Simulation summary

Q: What does r2SCAN give for ordered CaBr1.5Cl0.5 [Pm, no. 6] (uniaxially strained by +2.4% along [001])?
A: The hole conductivity effective mass (directional harmonic mean) is 1.755 m0, the energy relative to the unstrained structure is 1.074 meV atom⁻¹ and the applied uniaxial stress (σ > 0 for tension) is 0.478 GPa.

Q: What does rSCAN give for ordered Sc0.5Al0.5N [R-3m, no. 166] (uniaxially strained by +1% along [11-20])?
A: The hole conductivity effective mass (directional harmonic mean) is 0.477 m0, the energy relative to the unstrained structure is 1.156 meV atom⁻¹ and the applied uniaxial stress (σ > 0 for tension) is 3.984 GPa.

Q: What does PBEsol give for Li4CaSe2I2 [P4/mmm]?
A: The hole conductivity effective mass (directional harmonic mean) is 0.608 m0, the G_Hill is 11.29 GPa, the Hill-averaged Young's modulus is 29.47 GPa, the c11 is 40.18 GPa and the c12 is 19.36 GPa.

Q: What does PBE give for ordered Sn0.25Si0.75O2 [C2, no. 5] ((001) plane strained biaxially by -1%) (remark: doubtful)?
A: The hole conductivity effective mass (directional harmonic mean) is 4.375 m0.

Task: estimate the mBJ result for Sc2PbZrO6 [P4/mmm] (remark: doubtful).
Answer: hole conductivity effective mass (directional harmonic mean) 1.456 m0

Task: estimate the PBEsol result for SnC3O8 [C2/m, no. 12] (remark: doubtful).
Answer: hole conductivity effective mass (directional harmonic mean) 0.636 m0

Q: What does PBEsol give for Ba2LaNbO6 [C2/m, no. 12] ((100) plane strained biaxially by -2%) (remark: doubtful)?
A: The hole conductivity effective mass (directional harmonic mean) is 1.775 m0.

Task: estimate the LDA result for ordered MoS0.5Se1.5 [P3m1, no. 156] (+3.6% [0001] uniaxial strain, lateral dimensions fixed).
Answer: hole conductivity effective mass (directional harmonic mean) 1.402 m0

Q: What does GFN1-xTB (tight binding) give for WMo2S4Se2 [Cm, no. 8]?
A: The hole conductivity effective mass (directional harmonic mean) is 1.256 m0.

Task: estimate the r2SCAN+rVV10 result for GeSn3O4 [P4mm] (remark: doubtful).
Answer: hole conductivity effective mass (directional harmonic mean) 1.957 m0

Task: estimate the PBE result for Co2SbAsS2 [P21, no. 4] ((001) plane strained biaxially by -1.6%).
Answer: hole conductivity effective mass (directional harmonic mean) 0.496 m0, energy relative to the unstrained structure 8.248 meV atom⁻¹ and average in-plane stress (σxx + σyy)/2 (tensile > 0) -5.345 GPa

Task: estimate the PBEsol result for CuGaW2O8 [C2/c, no. 15] ((100) plane strained biaxially by +1%).
Answer: hole conductivity effective mass (directional harmonic mean) 2.043 m0, energy relative to the unstrained structure 1.623 meV atom⁻¹ and average in-plane stress (σxx + σyy)/2 (tensile > 0) 2.684 GPa

Task: estimate the PBEsol result for HfMoO5 [Pm, no. 6] ((001) plane strained biaxially by +0.75%).
Answer: hole conductivity effective mass (directional harmonic mean) 1.993 m0, energy relative to the unstrained structure 1.027 meV atom⁻¹ and average in-plane stress (σxx + σyy)/2 (tensile > 0) 1.954 GPa

Q: What does LDA give for ordered CsPbCl1.5Br1.5 [Pmmm, no. 47] (uniaxially strained by +1.6% along [010])?
A: The hole conductivity effective mass (directional harmonic mean) is 0.156 m0.

Task: estimate the SCAN result for ordered Sn0.5GeSi1.5N4 [Pm, no. 6] (at a pressure of 5 GPa) (remark: doubtful).
Answer: hole conductivity effective mass (directional harmonic mean) 1.740 m0

Q: What does r2SCAN+D3(BJ) give for LiOH [P4/nmm, no. 129]?
A: The hole conductivity effective mass (directional harmonic mean) is 1.838 m0.

Task: estimate the optB88-vdW result for WMoO6 [Pm] (+3.6% biaxial strain in the (001) plane, other dimensions held) (remark: doubtful).
Answer: hole conductivity effective mass (directional harmonic mean) 2.023 m0

Task: estimate the PBEsol result for GaAl5P6 [Cm, no. 8] ((100) plane strained biaxially by +2%).
Answer: hole conductivity effective mass (directional harmonic mean) 0.319 m0, energy relative to the unstrained structure 6.189 meV atom⁻¹ and average in-plane stress (σxx + σyy)/2 (tensile > 0) 2.407 GPa

Q: What does GFN1-xTB (tight binding) give for ordered Sn0.2Si0.8C [I-4m2, no. 119] ((100) plane strained biaxially by +3%) (remark: doubtful)?
A: The hole conductivity effective mass (directional harmonic mean) is 0.828 m0.

Q: What does PBEsol give for ordered Sc0.75In0.25N [C2/m, no. 12] ((001) plane strained biaxially by -1%)?
A: The hole conductivity effective mass (directional harmonic mean) is 0.407 m0, the energy relative to the unstrained structure is 3.487 meV atom⁻¹ and the average in-plane stress (σxx + σyy)/2 (tensile > 0) is -4.670 GPa.

Task: estimate the SCAN result for cubic KTaO3 (remark: doubtful).
Answer: hole conductivity effective mass (directional harmonic mean) 1.467 m0

Q: What does PBE give for LuGaAl2O6 [Cm, no. 8] (remark: doubtful)?
A: The hole conductivity effective mass (directional harmonic mean) is 3.454 m0.

Task: estimate the PBE+D3(BJ) result for MoW3S6Se2 [Cm] (+0.8% uniaxial strain along [001]).
Answer: hole conductivity effective mass (directional harmonic mean) 0.700 m0, energy relative to the unstrained structure 0.731 meV atom⁻¹ and applied uniaxial stress (σ > 0 for tension) 1.744 GPa

Q: What does LDA give for InAuS3 [Cc, no. 9] ((001) plane strained biaxially by +1.5%) (remark: doubtful)?
A: The hole conductivity effective mass (directional harmonic mean) is 1.425 m0.